We ran r²SCAN on Cu on Ga's site next to Si on As's site in zinc-blende GaAs (F-43m) (charge -1) and found that its Bader charge of Ga (one atom 4.9 Å from the defect's centre) is 0.66 e.

When an antimony-on-gallium antisite defect in zinc-blende gallium antimonide (F-43m) (charge 0, atom: Ga with 4 Sb at 2.65 Å, 4.4 Å from the defect) is calculated with r²SCAN, the Bader charge of Ga (ground state) is 0.32 e and the change in the Bader charge of Ga (from the perfect crystal) is 0.01 e.

We ran r²SCAN on Ga migration by the interstitial mechanism in MoN (Pnma) (axes b < c < a) and found that its Bader charge of Ga (in the lowest state) is -0.33 e, its magnetic moment of Ga (in the lowest state) is 0 μB, its relaxation volume (in the lowest state) is 21.0 Å³, its shortest Ga-Mo distance (in the lowest state) is 2.36 Å and its shortest Ga-N distance (in the lowest state) is 2.60 Å.

We ran r²SCAN on r²SCAN+rVV10 geometries on a surface Ga atom (bonded to 3 O, and to F of the adsorbate; 0.1 Å below the adsorbate-free surface's top heavy atom) beside reacted hexafluorobutadiene (split into F (on Ga) and C4F5 (on Ga and O)) on pristine β-Ga$_2$O$_3$(010) (adsorbed at an areal density of 0.73/nm²) (remark: the surface is metastable, as it has a lower form; other products may be lower) and found that its Bader charge of Ga (ground state) is 1.94 e and its Bader charge of Ga (with the core hole, counting its charge) is 2.35 e.

When Ga migration by the interstitial mechanism in IrSi (Pnma) (axes b < a < c) is calculated with r²SCAN, the Bader charge of Ga (in the lowest state) is 0.63 e, the magnetic moment of Ga (in the lowest state) is 0 μB, the relaxation volume (in the lowest state) is 15.8 Å³, the shortest Ga-Si distance (in the lowest state) is 2.37 Å and the shortest Ga-Ir distance (in the lowest state) is 2.43 Å.

When silicon on a lattice site next to gallium on a lattice site in diamond-cubic germanium (Fd-3m) (at the measured lattice, charge -1, atom: Ga with 1 Si at 2.38 Å and 3 Ge at 2.43 Å, part of the defect) is calculated with r²SCAN, the Bader charge of Ga (ground state) is 0.30 e.

We ran r²SCAN on gallium on a lattice site in osmium (P6$_3$/mmc) and found that its Bader charge of Ga is 0.66 e, its magnetic moment of Ga is 0 μB, its relaxation volume is 0.6 Å³ and its shortest Ga-Os distance is 2.70 Å.

When a surface Ga atom (bonded to 4 O, and to O of the adsorbate; 2.2 Å below the adsorbate-free surface's top heavy atom) beside the adsorbed product of the step O-InCl2* + H2O → O-InCl(OH)* + HCl (earlier: InCl3 monomer binds at O-H and loses Cl as HCl) on am-InGaZnO$_4$ with a surface OH concentration of 6.9 per nm² (adsorbed at an areal density of 0.86/nm²) is calculated with r²SCAN on r²SCAN+rVV10 geometries (remark: one small patch, and a learned potential made the glass; the surface is metastable, as it has a lower form; the product may have lower forms), the Bader charge of Ga (ground state) is 1.94 e and the Bader charge of Ga (with the core hole, counting its charge) is 2.33 e.

We ran r²SCAN on an added Ga atom in a-Ru$_{46}$W$_{28}$N$_{26}$ (initially placed in the largest voids and relaxed, averaged over sites) (remark: a learned potential made the glass) and found that its Bader charge of Ga (at the easiest hop's saddle) is 0.56 e, its Bader volume of Ga (at the easiest hop's saddle) is 12.8 Å³, its magnetic moment of Ga (at the easiest hop's saddle) is 0 μB and its distance from Ga to its nearest atom (at the easiest hop's saddle) is 2.21 Å.

When a surface Ga atom (bonded to 3 As, and to O of the adsorbate; 0.6 Å below the adsorbate-free surface's top heavy atom) beside intact adsorbed acetic acid on bare In0.5Ga0.5As(110) (coverage 0.69 per nm²) is calculated with r²SCAN on r²SCAN+rVV10 geometries (remark: the alloy is an ordered stand-in), the Bader charge of Ga (ground state) is 0.88 e and the Bader charge of Ga (with the core hole, counting its charge) is 0.84 e.